Compound & Space group & Case & Method & Remark & Defect formation enthalpy ΔH$_f$ [eV] \\
\hline
Sn$_2$Pb$_3$S$_3$Se$_2$ & Cm, no. 8 & neutral sulfur-on-selenium antisite defect (SSe) (next to 3 Pb and 3 Sn), 30-atom cell, chemical potentials of the pure elements & PET-MAD-S 1.6 (machine-learned potential) & - & -0.1 \\
Zr2Ta2MoC5 & C2/m & neutral C vacancy (next to 3 Mo and 3 Zr), 30-atom cell, from the pure elements & optB88-vdW & doubtful: it includes the strain energy of another functional's geometry & 0.1 \\
In3GaP3As & Amm2 & neutral Ga-on-As antisite, 32-atom cell, from the pure elements & r2SCAN+D3(BJ) & - & 2.3 \\
Ti$_5$HfC$_3$ & C2/m, no. 12 & neutral hafnium vacancy (VHf), 36-atom cell, chemical potentials of the pure elements & r2SCAN+D3(BJ)-ATM & - & 5.1 \\
MgCa$_4$S$_5$ & Immm, no. 71 & neutral calcium vacancy (VCa) (site 2 of 2), 30-atom cell, chemical potentials of the pure elements & mBEEF & doubtful: it includes the strain energy of another functional's geometry & 8.1 \\
InIrY$_2$ & P4/mmm, no. 123 & neutral yttrium-on-iridium antisite defect (YIr), 32-atom cell, chemical potentials of the pure elements & HSE06 & doubtful: it includes the strain energy of another functional's geometry & 2.8 \\
AlInCd$_3$O$_6$ & R3m, no. 160 & neutral oxygen vacancy (VO) (site 2 of 6), 33-atom cell, chemical potentials of the pure elements & r2SCAN & - & 2.5 \\
ZnAuMgBa & R3m, no. 160 & neutral gold vacancy (VAu), 32-atom cell, chemical potentials of the pure elements & HSE06 & doubtful: it includes the strain energy of another functional's geometry & 1.9 \\
GaAu$_4$La$_2$Si$_3$ & P$\bar{4}$m2, no. 115 & neutral lanthanum-on-gold antisite defect (LaAu) (site 1 of 3), 30-atom cell, chemical potentials of the pure elements & r2SCAN+rVV10+SOC & doubtful: it includes the strain energy of another functional's geometry & 1.5 \\
Sc$_4$Si$_3$ & I$\bar{4}$3d, no. 220 & neutral silicon vacancy (VSi), 28-atom host supercell, Si-rich regime & rev-vdW-DF2 & doubtful: it includes the strain energy of another functional's geometry & 2.7 \\
Cu$_2$Pt$_9$W & P4/mmm, no. 123 & neutral platinum vacancy (VPt) (site 1 of 4), 48-atom cell, chemical potentials of the pure elements & BEEF-vdW & doubtful: it includes the strain energy of another functional's geometry & 0.9 \\
Ca3Pd2 & P4/mbm & neutral Pd vacancy, 30-atom cell, Ca-rich & HSE06 & doubtful: it includes the strain energy of another functional's geometry & 0.1 \\